Simulation summary

α-alumina (R-3c), vanadium at the aluminum position
functional: HSE06
zero-phonon line (ZPL) for hole capture at q = -1: 5.05 eV
Franck–Condon shift for hole capture at charge -1: 1.11 eV
average vibrational quantum for hole capture by a center of charge -1: 93 meV
lower-bound estimate of the Huang–Rhys parameter S for hole trapping in charge state -1: 11.9
classical activation energy for non-radiative capture of a hole by the defect with charge -1: 3.48 eV
vertical emission energy for radiative hole capture by the -1 state: 3.94 eV